Calculated properties

Crystal & Symmetry & Case & Theory & Remark & Result \\
\hline
rhombohedral Al$_4$HfZr$_2$C$_6$ & R$\bar{3}$m & neutral interstitial zirconium, 52-atom cell & HSEsol & - & electronic DOS in a window of about ±0.4 eV centered on the Fermi energy 0.055 states/eV per atom \\
tetragonal Hf$_2$Pt$_3$ & I4/mmm & - & hybrid DFT (HSE06) & - & electronic DOS in a window of about ±0.2 eV centered on the Fermi energy 0.355 states/eV per atom \\
cubic Ta$_3$Ru & Fm$\bar{3}$m & (110)-oriented surface, 6.8 Å film & hybrid DFT (HSE06) & - & computed band-gap energy 0.0 eV \\
rhombohedral dizirconium carbide (Zr$_2$C) & R$\bar{3}$m & (11$\bar{2}$0)-oriented surface, 8.3 Å film & DFT (PBEsol) & - & vacuum work function 3.1 eV \\
B2 IrAl & Pm-3m & - & hybrid DFT (HSE06) & doubtful & electronic DOS in a window of about ±0.4 eV centered on the Fermi energy 0.175 states/eV per atom \\
tetragonal ThAsS & P4/nmm & (101)-oriented surface, 10.7 Å film & DFT (r2SCAN) & doubtful & electronic DOS in a window of about ±0.2 eV centered on the Fermi energy 0.261 states/eV per atom \\
orthorhombic ordered CdSe$_{0.4}$Te$_{0.6}$ & Imm2 & (100)-oriented surface, 9.0 Å film & hybrid DFT (HSE06) & - & average nearest-neighbor distance 2.672 Å; slab thickness between the outermost nuclei 7.464 Å; smallest interatomic separation 2.595 Å \\
Sn2InSbSe5 & P21 & Bi substituting for Sn (2-fold site), 1 in 8 & hybrid DFT (HSE06) & doubtful: it includes the strain energy of another functional's geometry & energy of substitution 0.7 eV \\
tetragonal TiNbPdZn & P4mm & - & DFT (r2SCAN) & - & cell length a 2.824 Å; unit-cell edge length c 7.915 Å \\
tetragonal Np$_2$Rh$_2$In & P4/mbm & (100)-oriented surface, 7.5 Å film & DFT (PBEsol) & - & average nearest-neighbor distance 2.713 Å; slab thickness between the outermost nuclei 5.931 Å; smallest interatomic separation 2.674 Å \\
trigonal CoNiCuAl$_2$ & P3m1 & gold atom occupying a copper lattice site, 1 in 6 & DFT (LDA) & - & electronic DOS in a window of about ±0.4 eV centered on the Fermi energy 0.600 states/eV per atom \\
rhombohedral Cr$_2$GaN & R3m & (11$\bar{2}$0)-oriented surface, 8.5 Å film & DFT (PBEsol) & doubtful & vacuum work function 4.3 eV \\
tetragonal TaNb$_{14}$Sn & P4/mmm & neutral niobium vacancy (site 2 of 5), 32-atom cell, from the pure elements & DFT (PBEsol) & - & ΔE$_f$ 2.4 eV \\
monoclinic MgV$_2$Cl$_6$ & C2/m & nanosheet, 1 layer & HSE12 & not the ground state & total magnetic moment per atom 0.7 μB/atom \\
Ta2WMn & P4/mmm & (110) surface, 6.6 Å film & WC & - & vacuum work function 4.8 eV \\
monoclinic ordered Zn$_{0.4}$Hg$_{0.6}$S$_{0.2}$Te$_{0.8}$ & Cm & - & DFT (PBEsol) & - & volume 30 Å3/atom \\